DFT results

Formula, Space group, Case, Method, Remark, Result, measured
Si5CGe4, No. 160, -, GGA-PBE, -, density of states within about 0.4 eV of the Fermi energy 0.086 states/eV per atom, -
Mn, Fm-3m, -, GGA-PBEsol, -, density of states within about 0.4 eV of the Fermi energy 1.431 states/eV per atom; Hill shear modulus 140.0 GPa; aggregate Young's modulus Y (VRH) 365.1 GPa; elastic tensor component C11 431.1 GPa; elastic tensor component C12 250.7 GPa; elastic tensor component C44 187.9 GPa, "Mn (cubic): Young's modulus 201 GPa; Mn (α, cubic, I-43m): shear modulus 78 GPa"
theta-CuGa2, -, "Li-on-Cu substitution, 1 in every 8 substituted", r²SCAN, -, density of states within about 0.4 eV of the Fermi energy 0.227 states/eV per atom, -
Ba (elemental barium), No. 229, -, DFT-LDA, -, density of states within about 0.4 eV of the Fermi energy 1.352 states/eV per atom, -
TiNbB2, No. 38, -, rev-vdW-DF2, "doubtful: the average over energy may be far from the value at the Fermi level itself, and can even change the other way", density of states within about 0.4 eV of the Fermi energy 0.417 states/eV per atom, -
hcp elemental lithium, -, -, r²SCAN, -, density of states within about 0.4 eV of the Fermi energy 0.443 states/eV per atom, -
HfTaCN, R3m, "neutral N vacancy, 28-atom cell", GGA-PBE, -, density of states within about 0.4 eV of the Fermi energy 0.321 states/eV per atom, -
ZrNbCN, No. 160, "neutral C monovacancy, simulation box of 28 atoms", r²SCAN, -, density of states within about 0.4 eV of the Fermi energy 0.361 states/eV per atom, -
TaMoS2Se2, P3m1, "neutral Mo-on-Ta antisite, under -1.5% of biaxial strain in the (0001) plane, 24-atom cell", optB88-vdW, -, density of states within about 0.4 eV of the Fermi energy 0.311 states/eV per atom, -
Zr2InN, No. 194, "Hf-on-Zr substitution, 1 in every 16 substituted", r²SCAN, -, density of states within about 0.4 eV of the Fermi energy 0.389 states/eV per atom, -
CuSi2P3, P3m1, -, GGA-PBE, -, density of states within about 0.4 eV of the Fermi energy 0.368 states/eV per atom, -
TiMo3CN3, No. 156, "W-on-Mo substitution (site 1 of 3), 16.7% W substitution", GGA-PBE, -, density of states within about 0.4 eV of the Fermi energy 0.499 states/eV per atom, -
PdPt2Au2Ag, No. 38, -, WC, -, density of states within about 0.4 eV of the Fermi energy 0.576 states/eV per atom, -
Pt3PdSi4, No. 6, "neutral Pt monovacancy (site 1 of 3), simulation box of 32 atoms", r²SCAN, -, density of states within about 0.4 eV of the Fermi energy 0.226 states/eV per atom, -
CaN2 (calcium pernitride), No. 139, "O-on-N substitution, 1 in every 16 substituted", DFT-LDA, -, density of states within about 0.4 eV of the Fermi energy 0.465 states/eV per atom, -
CdGeAs2 (cadmium germanium diarsenide), No. 38, -, PBE+D3(BJ), "doubtful: the average over energy may be far from the value at the Fermi level itself, and can even change the other way", density of states within about 0.4 eV of the Fermi energy 0.289 states/eV per atom, -
epsilon-tungsten hemicarbide, -, "neutral H interstitial, simulation box of 27 atoms", rVV10, -, density of states within about 0.4 eV of the Fermi energy 0.544 states/eV per atom, -
A15 Nb3Ga, -, "Al-on-Ga substitution, 25% Al substitution", GGA-PBE, -, density of states within about 0.4 eV of the Fermi energy 1.295 states/eV per atom, -
NbMoO4, -, 2D form, GGA-PBEsol, doubtful, density of states within about 0.4 eV of the Fermi energy 0.310 states/eV per atom, -
SnSi7, P3m1, "Ga substituting for Si (site 1 of 7), 1 in 28", r²SCAN, -, density of states within about 0.4 eV of the Fermi energy 0.083 states/eV per atom, -
Ta4C3, No. 160, -, WC, -, density of states within about 0.4 eV of the Fermi energy 0.304 states/eV per atom, -
TaS2, -, "neutral S-on-Ta antisite in a sheet, 36-atom cell", r²SCAN, -, density of states within about 0.4 eV of the Fermi energy 0.400 states/eV per atom, -
Li2RhGa, No. 216, "Pd-on-Rh substitution, 1 in every 8 substituted", GGA-PBEsol, -, density of states within about 0.4 eV of the Fermi energy 0.344 states/eV per atom, -
CdSn5O6, No. 25, -, PBE+D3, doubtful, density of states within about 0.4 eV of the Fermi energy 0.093 states/eV per atom, -